Within LAK on r2SCAN geometries, an O atom (bonded to 1 Ga and 3 Zn; 3.14 Å from the defect) at an O vacancy (charge +2; the missing O was bonded to 1 Ga and 3 Zn; nearest metals Zn at 2.1 Å, Zn at 2.1 Å, Ga at 2.1 Å, Zn at 2.3 Å and Ga at 3.1 Å) in amorphous form of InGaZnO4 (remark: such values missed their lab check; a learned potential made the glass) is found to have a ¹⁷O C_Q of 1.80 MHz.